According to HSE06 on r2SCAN geometries, a Ga atom (bonded to 4 O; 3.75 Å from the defect) at an O vacancy holding two H (charge 0; as two H on metals; the missing O was bonded to 3 Ga; nearest metals Ga at 1.8 Å, Ga at 2.1 Å, Ga at 2.2 Å, Ga at 3.1 Å and Zn at 3.4 Å) in amorphous ternary oxide containing gallium and zinc in a mole ratio of 5 to 1 (remark: such values missed their lab check; a learned potential made the glass) has a quadrupole coupling C_Q of ⁷¹Ga of -17.0 MHz.
At the HSE06 on r2SCAN geometries level, a Ga atom (bonded to 4 O and 1 H; to 4 O without the defect; 1.82 Å from the defect) at an O vacancy with one H 2.3 Å away (charge -1; as H on metal; the missing O was bonded to 2 Ga and 1 Zn; the metals nearest to the vacant site are Zn at 1.2 Å, Ga at 1.7 Å, Ga at 2.5 Å, Ga at 3.0 Å and Ga at 3.1 Å) in amorphous Ga-Zn oxide (Ga:Zn = 2:1) (remark: such values missed their lab check; a learned potential made the glass; metals trap two of the electrons) shows a quadrupole coupling C_Q of ⁷¹Ga of -5.5 MHz.
According to r2SCAN, a Ga atom (bonded to 4 O and 1 H; to 5 O without the defect; 2.02 Å from the defect) at an O vacancy holding one H (charge +1; as H on metal; the missing O was bonded to 3 Ga; nearest metals Ga at 2.0 Å, Ga at 2.0 Å, Ga at 2.2 Å, Ga at 3.1 Å and Ga at 3.3 Å) in glassy Ga2O3 (remark: such values missed their lab check; a learned potential made the glass) has a quadrupole coupling C_Q of ⁷¹Ga of 13.7 MHz and a field-gradient asymmetry η of 0.80.
At the r2SCAN level, a Ga atom (bonded to 4 O; 3.48 Å from the defect) at an O vacancy holding one H (charge -1; as H on metal; the missing O was bonded to 1 In and 2 Ga; nearest metals In at 1.9 Å, Ga at 2.0 Å, Ga at 2.8 Å, Ga at 3.5 Å and Ga at 3.6 Å) in amorphous ternary oxide containing indium and gallium in a mole ratio of 1 to 5 (remark: such values missed their lab check; a learned potential made the glass; it may ionize in a larger cell; metals trap two of the electrons, and in HSE06 such forms are almost never as stable as charge +1) shows a quadrupole coupling C_Q of ⁷¹Ga of -16.6 MHz and a field-gradient asymmetry η of 0.57.
According to HSE06 on r2SCAN geometries, a Ga atom (bonded to 5 O at 1.85 to 2.10 Å) in a-InGaZnO (In:Ga:Zn = 1:4:1) (defect-free, quenched sample 4) (remark: such values missed their lab check; a learned potential made the glass) has a quadrupole coupling C_Q of ⁷¹Ga of -19.1 MHz.
According to HSE06 on r2SCAN geometries, a Ga atom (bonded to 4 O; 2.94 Å from the defect) at interstitial H (charge -1; as H on metal; nearest metals Ga at 1.7 Å, In at 1.9 Å, In at 2.4 Å, Ga at 2.9 Å and Ga at 3.4 Å) in amorphous In-Ga oxide (In:Ga = 1:2) (remark: such values missed their lab check; a learned potential made the glass; usually not the lowest form at this charge; the sign means little, as η is near 1) has a quadrupole coupling C_Q of ⁷¹Ga of 10.2 MHz.
According to HSE06 on r2SCAN geometries, a Ga atom (bonded to 6 O; to 5 O without the defect; 3.26 Å from the defect) at an O vacancy (charge +2; the missing O was bonded to 2 Ga and 1 Zn; nearest metals Zn at 1.6 Å, Ga at 2.2 Å, Ga at 2.6 Å, Zn at 3.2 Å and Ga at 3.3 Å) in amorphous ternary oxide containing gallium and zinc in a mole ratio of 1 to 1 (remark: such values missed their lab check; a learned potential made the glass; includes a lasting rearrangement of the glass) has a quadrupole coupling C_Q of ⁷¹Ga of 21.4 MHz.
At the r2SCAN level, a Ga atom (bonded to 5 O at 1.84 to 2.19 Å) in amorphous In-Ga-Zn oxide (In:Ga:Zn = 3:2:1) (defect-free, quenched sample 7) (remark: such values missed their lab check; a learned potential made the glass; the sign means little, as η is near 1) shows a quadrupole coupling C_Q of ⁷¹Ga of -17.5 MHz and a field-gradient asymmetry η of 0.92.